Calculated properties

crystal  space group  system  theory  remark  result
initially bare CoSi2(111), ending in a Si-Co-Si trilayer, after adsorbing 12.8 F per nm²  -  1.10 nm² cell  r2SCAN+rVV10  a rebuilt layer, which a real surface needn't reach  mean net atomic charge (Bader) of added F with 1 Si neighbors -0.86 e; mean F-Si bond length for added fluorine bonded to 1 Si 1.591 Å
SiH(NMe2)3 adsorbed on a free monolayer of h-BN  -  non-dissociative adsorption, θ = 0.74 nm⁻²  r2SCAN+rVV10  -  adsorption-induced deformation energy of the surface 0.00 eV; adsorbate contribution to the deformation energy 0.02 eV; interaction energy between the deformed adsorbate and the deformed surface -0.56 eV; non-local dispersion part of the adsorption energy -0.40 eV
Si  -  substitutional Mn atom (Mn<sub>Si</sub>), charge -1, spin 2, about Cs symmetry, nucleus: Si with 3 Si at 2.33 to 2.36 Å and 1 Mn at 2.47 Å, 2.47 Å from the atom with the most spin  r2SCAN on HSE06 geometries  may be spin-contaminated  spin density integrated over the atom's Voronoi cell -0.152 electrons
a-InGaZnO<sub>4</sub> at a low density of 5.24 g/cm³  -  O atom (bonded to 2 Ga and 1 Zn; 2.88 Å from the defect) at interstitial H (charge -1; as a hydroxyl; nearest metals In at 2.6 Å, Zn at 2.6 Å, Ga at 3.0 Å, Ga at 3.0 Å and Ga at 3.1 Å)  r2SCAN meta-GGA  not checked against measurements; a learned potential made the glass; metals trap two of the electrons, and in HSE06 such forms are almost never as stable as charge +1; without the cell's charged background, about 0.2 eV higher per unit of positive charge; with the core hole its sign may differ  ΔE<sub>B</sub>(O 1s, initial state) with respect to the pristine-film O average 0.07 eV; change in the atom's initial-state O 1s binding energy on introducing the defect 0.05 eV
B3-type GaN with cation-site occupancies of 16.7% Ca and 16.7% Ti  -  fully relaxed, single Ga<sub>32</sub>Ca<sub>8</sub>Ti<sub>8</sub>N<sub>48</sub> SQS  r2SCAN+rVV10  -  ECN(N) 3.6; mean interatomic distance from N to its bonded neighbors 1.966 Å
interstitial O in amorphous In2O3  -  Fermi level at the conduction band minimum, against ½O2  DD-PBE0  a learned potential made the glass; not checked against measurements, and a related check on crystals missed  σ of the defect formation energy E^f over all sampled sites for q = 0 0.27 eV; σ of the defect formation energy E^f over all sampled sites for q = -2 0.50 eV
initially bare Al(111), after adsorbing 7.3 N per nm²  -  reaction 1/2 N2(g) → N(surface), 0.83 nm² cell  r2SCAN+rVV10  this method missed its lab check; a rebuilt layer, which a real surface needn't reach  cumulative average reaction energy up to this coverage, starting from zero -1.79 eV; mean ΔE<sub>rxn</sub> from 4.8 nm⁻² up to this coverage -1.89 eV
CuAu-I ordered In<sub>0.5</sub>Ga<sub>0.5</sub>As  P-4m2  missing Ga atom (v<sub>Ga</sub>), μ<sub>tot</sub>(q = -2) = 1 μB, μ<sub>tot</sub>(q = -3) = 0 μB  HISS + one-dimensional multiphonon theory with HSE06 coupling  depends on where the coupling is taken; such values missed their lab check badly, and real capture can be far faster  direct NMP electron capture cross section, 300 K, charge state -2 4.3e-18 cm²